DFT results

compound  symmetry  case  method  remark  result
Al₂Ni₂CoTi  -  thin (010)-oriented layer, about 12 Å thick, orientation given in the ordered crystal's axes, with germanium in place of the outermost aluminum  MS1  -  WF 4.73 eV
MoWTa (100)  Fmm2  6.4-Å-thick slab  PBEsol  -  WF 4.12 eV
Fe₇Mn (100)  I4/mmm  9.9-Å-thick slab  HSE06  -  magnetization M 2.94 Bohr magnetons per atom
TiCr2  Fd-3m  Sb substituting for Cr, 1 in 16  HSE06  -  substitution energy E_sub -0.99 eV
FeW₃B₃  Cmcm  -  HISS  -  mean density of states in a window of roughly ±0.4 eV centred on E_F 0.349 states/eV per atom
Ca3Ag2F8  P2/m  (100) surface, 20.0 Å film  HSE06  doubtful: the cell may not be fully relaxed  ionization potential (IP) 6.76 eV
PtN₂  Pa3̄  gold incorporated on the platinum sublattice, 1 of 8 replaced  LDA  -  computed largest gap near E_F 0.616 eV; computed E_gap (HOMO-LUMO) 0.000 eV
Ga4Al6P2Sb3As5  C2  -  PBEsol  doubtful: it relaxed to a cell whose proportions differ from the given one's by over 8%  CBM effective mass 0.11 m₀
Ge9Si2C  P3m1  -  PBEsol  -  mean density of states in a window of roughly ±0.4 eV centred on E_F 0.111 states/eV per atom
Hf₂PbBaO₆  Amm2  -  AM05  -  computed largest gap near E_F 3.684 eV; computed E_gap (HOMO-LUMO) 3.684 eV
CuSrSb (112̄0)  P6₃/mmc  6.7-Å-thick slab  HSE06  doubtful: it includes the strain energy of another functional's geometry  surface energy 0.83 J m-2
AuAgFr₂Cl₆  I4/mmm  -  r²SCAN  -  enthalpy of formation -1.31 eV atom⁻¹
TiPd2Sn  I4/mmm  -  PBEsol  -  elastic stiffness constant C13 161.7 GPa; elastic stiffness constant C33 195.0 GPa; elastic stiffness constant C44 70.67 GPa; Poisson's ratio (Voigt–Reuss–Hill average) 0.426; polycrystalline longitudinal sound velocity 4.540 km s⁻¹; shear sound speed (polycrystalline) 1.633 km s⁻¹
hexagonal perovskite CoRbCl₃  P6₃/mmc  -  PBEsol  -  magnetization M 0.60 Bohr magnetons per atom
Pt4S4Se3Te  Pm  Cl substituting for S (site 3 of 4), 1 in 8  r2SCAN+D3(BJ)  -  substitution energy E_sub 0.42 eV
MgNiSi  P4/nmm  neutral Mg interstitial, 48-atom cell  LDA  doubtful: a label or description may not fit the structure that was computed  mean density of states in a window of roughly ±0.4 eV centred on E_F 0.475 states/eV per atom
Hg₂Cd₃S₂Te₃ (010)  Cm  8.8-Å-thick slab  PBEsol  -  ionization potential (IP) 5.37 eV
BiSbSeTe₂  Cm  two-dimensional (2D) nanosheet, number of layers: 2  vdW-DF  doubtful  electron affinity χ 4.37 eV
Au₃BaGe (100)  I4mm  4.7-Å-thick slab  HSE06  -  computed electronic band gap 0.00 eV
Al₂CuHf  P4/mmm  neutral copper vacancy, 32-atom cell, μ_i = μ_i(pure element)  HSE06  doubtful: it includes the strain energy of another functional's geometry  formation energy 1.77 eV
Mn2CoSb  F-43m  (110) surface, 4.2 Å film  HSE06  -  magnetization M 2.48 Bohr magnetons per atom
AlB2-type YSi₂ (101̄1)  -  7.8-Å-thick slab  r²SCAN  -  surface energy 0.61 J m-2
Al₃Pd₄Hf (112̄0)  R3̄m  6.6-Å-thick slab  PBEsol  -  surface energy 1.45 J m-2
Sc2Zr3N4  P-3m1  (10-10) surface, 11.1 Å film  r²SCAN  -  mean nearest-neighbour distance 2.172 angstrom; distance between the top and bottom atomic planes of the slab 9.905 angstrom; minimum distance between any two atoms 2.015 angstrom